{"formula": "amorphous Ga2O3", "case": "Ga atom (bonded to 4 O; 3.71 Å from the defect) at an O vacancy (charge +2; the missing O was bonded to 3 Ga; nearest metals Ga at 2.0 Å, Ga at 2.1 Å, Ga at 2.7 Å, Ga at 3.0 Å and Ga at 3.0 Å)", "xc": "LAK on r2SCAN geometries", "remark": "such values missed their lab check; a learned potential made the glass", "NQCC C_Q for Ga-71 [MHz]": 16.8}